{"compound": "rhombohedral boron nitride", "system": "neutral H interstitial defect (H_i), 64-atom supercell, B-rich conditions", "method": "rVV10", "E_form [eV]": 3.22}